According to HSE06, Cr substituting for Cd in CdO (Fm-3m) (12.5% Cr) (remark: doubtful: differences from other cells or methods may come from unequal k-meshes, smearings or other settings) has a total spin moment ms of the cell of 3.926 Bohr magnetons.